Relaxed structures from a DFT study of a free-standing (-201) film of 6 cation layers cut from θ (C2/m) Al2O3; indexed on a 11.8 × 2.9 × 5.6 Å cell, 2×1 cell, with 2 H2O taken up on each face per 41 Å² cell

They can include metastable forms, forms that only their symmetry keeps from distorting, and reference structures, such as a clean host or a free molecule. Many lattices were held, and may come from another functional. Learned potentials proposed many of the starting structures, and made any amorphous part.

A film (24 Al, 8 H and 40 O atoms), relaxed in r2SCAN+rVV10:
72
Lattice="5.8074 0 0 1.4518 7.0778 0 0 0 31.1" pbc="T T F"
H 3.581 4.354 7.022
H 6.484 4.354 7.022
O 1.522 4.428 7.483
O 4.426 4.428 7.483
H 2.904 0.806 9.102
H 5.808 0.805 9.102
Al 1.451 4.66 9.178
Al 4.354 4.66 9.178
O 2.902 5.554 9.696
O 5.806 5.554 9.696
O 2.903 0.764 10.064
O 5.807 0.764 10.064
O 1.452 3.138 10.1
O 4.355 3.138 10.1
Al 2.903 2.47 11.022
Al 5.807 2.47 11.022
Al 2.903 6.86 11.006
Al 5.807 6.86 11.006
O 1.452 1.459 12.005
O 4.356 1.459 12.005
O 1.452 6.214 11.963
O 4.355 6.214 11.963
O 2.904 3.848 12.257
O 5.808 3.849 12.257
Al 1.452 4.664 12.778
Al 4.356 4.664 12.778
Al 1.453 1.34 13.794
Al 4.356 1.34 13.794
O 2.904 2.158 14.346
O 5.808 2.158 14.346
O 1.453 4.525 14.562
O 4.356 4.525 14.562
O 2.905 6.843 14.569
O 5.808 6.843 14.569
Al 2.905 3.586 15.548
Al 5.808 3.586 15.548
Al 1.453 6.184 15.552
Al 4.357 6.184 15.552
O 1.453 2.927 16.531
O 4.357 2.927 16.531
O 2.905 5.245 16.538
O 5.809 5.245 16.538
O 2.905 0.535 16.753
O 5.809 0.535 16.753
Al 1.454 1.352 17.305
Al 4.357 1.352 17.305
Al 2.905 5.107 18.322
Al 5.809 5.107 18.322
O 1.453 5.922 18.842
O 4.357 5.922 18.842
O 1.453 1.233 19.094
O 4.357 1.233 19.094
O 2.905 3.556 19.136
O 5.809 3.556 19.136
Al 2.904 0.223 20.077
Al 5.808 0.223 20.077
Al 1.454 2.91 20.092
Al 4.357 2.91 20.092
O 2.905 1.928 21.035
O 5.808 1.928 21.035
O 2.904 6.631 20.999
O 5.808 6.631 20.999
O 1.454 4.215 21.403
O 4.357 4.215 21.402
Al 2.905 5.109 21.921
Al 5.808 5.109 21.921
H 2.904 1.887 21.997
H 5.808 1.887 21.997
O 2.834 5.339 23.616
O 5.737 5.339 23.616
H 3.68 5.413 24.077
H 6.581 5.413 24.078
